First-principles data

CsRbTe (space group No. 129) (-3% (001) biaxial strain) was studied in PBEsol+D3(BJ)-ATM, where its ΔE vs. the undeformed cell equals 5.806 meV atom⁻¹ and its half-trace of the in-plane stress tensor (compression negative) equals -0.624 GPa.

When Ga2O3 (β, C2/m) at ambient pressure is measured, the smallest direct gap is 4.9 eV (ARPES). beta-Ga2O3 (space group C2/m) (at 10 GPa) was studied in r²SCAN, where its theoretical Eg^dir equals 3.366 eV.

VFe4AlSi2 (space group R-3m) (-2.25% biaxial strain in the (10-10) plane) was studied in HISS, where its theoretical Eg equals 1.69 eV.

ZnY4Se7 (space group Cm) was studied in PET-OMat-S (machine-learned potential) (remark: without LO-TO splitting), where its maximum zone-center phonon frequency (no LO-TO splitting) equals 215 cm⁻¹.

Within r2SCAN+SOC, Ti2AgZnGa2 (space group No. 187) (P = 12 GPa) is found to have a mean density of states in a window of roughly ±0.2 eV centred on EF of 0.557 states/eV per atom.

Y2Zn4AlGa3 (space group No. 21) was studied in PET-OMat-S (machine-learned potential), where its lowest zone-center optical phonon frequency (negative if imaginary) equals 47.50 cm⁻¹.

SrPb2SnTe4 (space group No. 123) was studied in GGA-PBEsol, where its CBM effective mass equals 0.13 m_0.

Within BEEF-vdW, Ti3GaC (space group No. 221) is found to have a volume per atom of 14.4 Å3/atom.

MgScRhSn (space group No. 216) was studied in r2SCAN+rVV10, where its mean density of states in a window of roughly ±0.2 eV centred on EF equals 0.505 states/eV per atom.

P2Se (space group P21/m) was studied in r2SCAN+rVV10 (remark: doubtful: it includes the strain energy of another functional's geometry), where its ΔHf equals -0.01 eV/atom.

Within r²SCAN, BaSrAl2Ga2O8 (space group No. 147) (+1% (0001) biaxial strain) is found to have a static dielectric constant κ of 16.1.

Within r²SCAN, PbVAsO6 (space group No. 149) is found to have a lattice parameter a of 4.968 angstrom, a lattice parameter c of 5.365 angstrom, a calculated density of 6.212 g/cc and an average nearest-neighbor distance of 1.917 angstrom.

Within rVV10, SiAsS (space group No. 2) (uniaxial [100] strain of +1.2%) is found to have a volume per atom of 23.8 Å3/atom.

Within rVV10, Sn4ZrS4Se6 (space group No. 156) is found to have a volume per atom of 25.5 Å3/atom.

Within HSE, Cd2Zn3S2Te3 (space group R3m) (+2.4% biaxial strain in the (0001) plane) (remark: without LO-TO splitting) is found to have a maximum zone-center phonon frequency (no LO-TO splitting) of 309 cm⁻¹.

Within PET-MAD-S 1.6 (machine-learned potential), AlSe (space group No. 225) (remark: without LO-TO splitting) is found to have a maximum zone-center phonon frequency (no LO-TO splitting) of 133 cm⁻¹.

Mo4ZnGaC2 (space group No. 187) was studied in HSE, where its mean density of states in a window of roughly ±0.2 eV centred on EF equals 0.348 states/eV per atom.

BaCaZnBi2 (space group No. 36) (biaxially strained by +1.5% in the (001) plane, cell otherwise fixed) was studied in r²SCAN (remark: without LO-TO splitting), where its maximum zone-center phonon frequency (no LO-TO splitting) equals 210 cm⁻¹.

ScAl4P5 (space group No. 82) was studied in SevenNet-l3i5 (machine-learned potential), where its volume per atom equals 22.0 Å3/atom.

NiAg2Cu3 (space group No. 10) was studied in TM (remark: doubtful: the cell isn't fully relaxed), where its volume per atom equals 13.0 Å3/atom.

KLiO (space group No. 129) was studied in HSE, where its theoretical Eg equals 4.50 eV.

Ba2FeLi (space group No. 160) was studied in rVV10+SOC (remark: not the ground state), where its mean density of states in a window of roughly ±0.2 eV centred on EF equals 1.394 states/eV per atom, its largest on-site spin moment equals 2.738 Bohr magnetons and its magnitude of the largest atomic orbital magnetic moment equals 0.132 Bohr magnetons.

CdLaYAl (space group No. 216) was studied in GGA-PBEsol, where its volume per atom equals 26.0 Å3/atom.

Within HSE, Sc2PN (space group No. 123) (P = 3 GPa) is found to have a mean density of states in a window of roughly ±0.2 eV centred on EF of 0.039 states/eV per atom.

Lu2B2O4SeS (space group Cm) was studied in DFT-LDA (remark: doubtful), where its directional harmonic mean hole mass ⟨1/mh*⟩⁻¹ equals 0.673 m_0.

Within DFT-LDA, TaCo2Cu (space group P4/mmm) is found to have a volume per atom of 11.6 Å3/atom.

WCo3 (space group No. 139) was studied in DFT-LDA, where its theoretical Eg equals 0.00 eV.

Rb2ZnGeSe4 (space group No. 121) (-2% (100) biaxial strain) was studied in GGA-PBEsol (remark: without LO-TO splitting), where its maximum zone-center phonon frequency (no LO-TO splitting) equals 282 cm⁻¹.

Sc2SbS (space group No. 160) was studied in PET-MAD-S 1.6 (machine-learned potential), where its arithmetic mean of the Voigt and Reuss shear moduli equals 41.56 GPa, its Hill-averaged Young's modulus equals 104.6 GPa, its C11 equals 116.5 GPa, its C12 equals 29.20 GPa, its C13 equals 55.49 GPa and its C33 equals 154.8 GPa.

Ba3CdO4 (space group No. 65) (constrained to the Ba3SrO4 lattice) was studied in GGA-PBEsol, where its lowest zone-center optical phonon frequency (negative if imaginary) equals -123.0 cm⁻¹, its mean clamped-ion dielectric constant equals 5.069 and its directionally averaged long-wavelength refractive index equals 2.252.

Within HSE, V2Al (space group Fmmm) is found to have a theoretical Eg of 0.00 eV.

Ba2AuCu2 (space group No. 166) was studied in r2SCAN+SOC, where its ΔHf equals -0.20 eV/atom.